First-principles data

Within r²SCAN, Na2Cu2ThSe4 [C2/m] is found to have a r2SCAN gap without the coupling of 1.00 eV.
La2OBr3 [C2/m] was studied in r²SCAN+rVV10, where its mean electron effective mass equals 5.30 electron masses.